r²SCAN predicts that CoCuFeN4NiSr2 (P2, No. 3) has an E_f of -0.35 eV per atom.

PBEsol gives the (01-1) surface of Be2Nb2O7 (P-1) a surface energy γ of 0.89 J m-2.

r²SCAN predicts that Ba2Bi2OSe4 (Pnma) has a net spin moment of 0.00 μB per atom.

r²SCAN+U gives FeNO5Sc2Ti (P-6m2, No. 187) a largest local moment of 3.82 μ_B, a saturation magnetic polarisation Js of 0.00 T and a min(E_non-FM) − EFM of -210.1 meV per magnetic atom.

HSEsol predicts that Br2CdI4In4 (P4/mnc, No. 128) has a theoretical bandgap of 1.68 eV.

r²SCAN predicts that In4O5W (P21/c, No. 14) has a theoretical density of 7.35 g/cm³, an energy above the lowest-energy combination of other phases of 46 meV/atom, a cohesive energy Ec of 4.69 eV per atom and a total DOS at the Fermi energy of 0.15 per eV per atom.

r²SCAN predicts that AsSTh2 (R-3m, No. 166) has a cell volume per atom of 25.3 A^3/atom.

r²SCAN gives O3OsTl (P-31c, No. 163) a shear modulus of 19 GPa and a modulus of elasticity in tension of 47 GPa.

r²SCAN predicts that Mn2IrH6 (R-3m) has a largest local moment of 3.99 μ_B, a saturation magnetic polarisation Js of 0.00 T, an absolute DOS spin polarization at EF of 0.00 % and a min(E_non-FM) − EFM of -85 meV per magnetic atom.

r²SCAN predicts that Sr2Ca3O5 (C2/m) has a theoretical density of 4.12 g/cm³, an energy above the lowest-energy combination of other phases of 30 meV/atom and a cohesive energy Ec of 5.50 eV per atom.

r²SCAN+rVV10 predicts that Bi2S5Sn (C2/m, No. 12) has a theoretical density of 5.98 g/cm³, an energy above the lowest-energy combination of other phases of 17 meV/atom and a cohesive energy Ec of 3.46 eV per atom.

r²SCAN+rVV10 gives IrSe5W (P1, No. 1) a cell volume per atom of 22.1 A^3/atom.

r²SCAN predicts that Ir3Pt3Zr2 (P4mm, No. 99) has a cell volume per atom of 15.8 A^3/atom.

r²SCAN predicts that Al6Ba3La10Mo4O35Sr2 (Immm, No. 71) has a largest local moment of 1.22 μ_B, a saturation magnetic polarisation Js of 0.00 T and a min(E_non-FM) − EFM of -401 meV per magnetic atom.

r²SCAN+U gives ZrTiO3 (C2) a net spin moment of 0.00 μB per atom.

r²SCAN+rVV10 gives SeSiTe (P21/c, No. 14) a theoretical density of 4.17 g/cm³, an energy above the lowest-energy combination of other phases of 15 meV/atom and a cohesive energy Ec of 3.62 eV per atom.

a learned potential gives Mg4O5V (R-3m, No. 166) (pair: Mg V) a lowest two-atom swap energy from a machine-learned potential (MLIP-relaxed cells, no DFT relaxation) of 0.03 eV and a MLIP energy of the most stable alternative ordering relative to the crystal (smallest cells, or any cell if clearly below the crystal, relaxed with the MLIP but not DFT) of 3 meV/atom.

r²SCAN predicts that MnRu (P-6m2) has a cell volume per atom of 13.6 A^3/atom.

r²SCAN+rVV10 predicts that MgMn2Te3 (Cmc21, No. 36) has a shear modulus of 12 GPa and a modulus of elasticity in tension of 32 GPa.

r²SCAN predicts that B2C2Mg (Pnnm, No. 58) has a net spin moment of 0.00 μB per atom.

r²SCAN+DMFT at 600 K with a fixed double counting predicts that VMn (Pm-3m) (double counting: fixed, bands: r2scan, kelvin: 600) has a minimum of the magnetic-ion character at the VBM and at the CBM (DMFT, 0 if gapless or if the gap is set by a wide band) of 0.00 %.

r²SCAN predicts that Al2Au2Zr (F-43m, No. 216) has a theoretical density of 10.29 g/cm³, an energy above the lowest-energy combination of other phases of 52 meV/atom, a cohesive energy Ec of 4.49 eV per atom and a total DOS at the Fermi energy of 0.38 per eV per atom.

r²SCAN+rVV10 predicts that AuNiTe (C2/m, No. 12) has a cell volume per atom of 18.2 A^3/atom.

r²SCAN+U+rVV10 predicts that BiCoGaO6 (P321, No. 150) has a cell volume per atom of 10.4 A^3/atom.